Simulation summary

Ga₃N₂P (Cmc2₁) / r2SCAN+D4 / formation energy -0.52 eV/atom
ordered BiSbSe₁.₅Te₁.₅ (P2/m) / PET-MAD-S 1.6 (machine-learned potential) (remark: doubtful: it includes the strain energy of another functional's geometry) / formation energy -0.26 eV/atom
ordered AgZn₂Al₀.₅Ga₀.₅O₄ (Amm2) / LAK (remark: doubtful: it includes the strain energy of another functional's geometry) / formation energy -1.78 eV/atom
MoNi3 (Pmmn) / hybrid DFT (HSE06) (remark: doubtful: it includes the strain energy of another functional's geometry) / formation energy 0.08 eV/atom
GaIrSrO₆ (P312) / DFT (r2SCAN) / formation energy -1.58 eV/atom
AgCdInSe3 (Cm) / r2SCAN+SOC (remark: doubtful: it includes the strain energy of another functional's geometry) / formation energy -0.60 eV/atom
MnTi₃Zr₂Sc₂P₄ (Cmm2) / SevenNet-l3i5 (machine-learned potential) / formation energy -1.01 eV/atom
Ta2Cr (I4/mmm) / MACE-MPA-0 (machine-learned potential) / formation energy -0.02 eV/atom
Ga₂Zn₃Ag₂ (C2/m) / r2SCAN+SOC (remark: doubtful: it includes the strain energy of another functional's geometry) / formation energy 0.05 eV/atom
AlGa₂Sb₃ (P6₃mc) / hybrid DFT (HSE06) / formation energy -0.25 eV/atom
ScLa₃As₄Te₄ (Pm) / DFT (r2SCAN) / formation energy -1.40 eV/atom
AuAgPt₃ (Cm) / SOGGA (remark: doubtful: it includes the strain energy of another functional's geometry) / formation energy 0.00 eV/atom
Hf₃GeCN (P3̄m1) / DFT (LDA) (remark: doubtful: it includes the strain energy of another functional's geometry) / formation energy -1.29 eV/atom
GaKSe₂ (C2/c) / PET-OMat-S+D3(BJ) (machine-learned potential) / formation energy -0.93 eV/atom
Ga₂ScF₉ (P3̄m1) / hybrid DFT (HSE06) (remark: doubtful: it includes the strain energy of another functional's geometry) / formation energy -3.25 eV/atom
Co₄TaNb₂TiSi₄ (Pmm2) / PET-OMat-S (machine-learned potential) / formation energy -0.35 eV/atom
In6GaBi2 (C2/m) / DFT-PBEsol / formation energy 0.03 eV/atom
Zn₃Cd₂MgO₆ (P31m) / SevenNet-0 (machine-learned potential) / formation energy -1.50 eV/atom
AlCoMn₂ (P4mm) / DFT (r2SCAN) / formation energy -0.19 eV/atom
Au₅Sc (C2/m) / DFT (r2SCAN) (remark: doubtful: it includes the strain energy of another functional's geometry) / formation energy -0.42 eV/atom
ZnIrMnTi (F4̄3m) / DFT (LDA) (remark: doubtful: it includes the strain energy of another functional's geometry) / formation energy -0.29 eV/atom
In₄V (Im3̄m) / MACE-MPA-0 (machine-learned potential) / formation energy 0.11 eV/atom
AgGdSi (P6̄2m) / DFT-PBEsol / formation energy -0.65 eV/atom
Zr2Ni3 (Cmce) / DFT (r2SCAN) / formation energy -0.38 eV/atom
Na2NiSe2 (Cmc21) / DFT-PBEsol / formation energy -0.72 eV/atom
Ba₂ZnAsBi (P2₁/m) / DFT-PBEsol / formation energy -0.84 eV/atom
CuRhCa₃ (Pmmn) / rev-vdW-DF2 (remark: doubtful: it includes the strain energy of another functional's geometry) / formation energy -0.24 eV/atom
Nb₂NiS₄TeSe (P1̄) / DFT (r2SCAN) (remark: doubtful: it includes the strain energy of another functional's geometry) / formation energy -0.86 eV/atom
Mg2Ir2Al (Immm) / PET-MAD-S 1.6 (machine-learned potential) / formation energy -0.53 eV/atom
BeCdSnSiP4 (I-4) / DFT (r2SCAN) / formation energy -0.23 eV/atom
CuAg₂Li₃ (Amm2) / AM05 (remark: doubtful: it includes the strain energy of another functional's geometry) / formation energy -0.05 eV/atom
In₂ZnPd₈ (C2/m) / PET-OMat-S (machine-learned potential) / formation energy -0.40 eV/atom